YRu3B2 in P6/mmm, cell parameters taken from URu3B2 by DFT-PBEsol → mean distance to the nearest neighbour 2.284 Å, mean distance from the Y site to its 20 nearest neighbours 3.094 Å
Ir<sub>2</sub>Rh<sub>3</sub>Ag in No. 156 by optB88-vdW → volume 15 Å³/atom